Computed values

When a surface Al atom (bonded to 4 O and F, and to F of the adsorbate; 1.7 Å below the adsorbate-free surface's top heavy atom) beside intact adsorbed XeF2 on non-crystalline Al2O3 carrying 7.2 fluorine atoms per nm² of surface (surface concentration Γ = 0.90 nm⁻²) is calculated with r2SCAN on r2SCAN+rVV10 geometries (remark: one small patch, and a learned potential made the glass; the surface is metastable, as it has a lower form; at best metastable, as a reacted form is lower), the Al Bader charge (ground state) is 2.53 e and the Bader charge of Al with the core hole (hole charge included) is 3.00 e.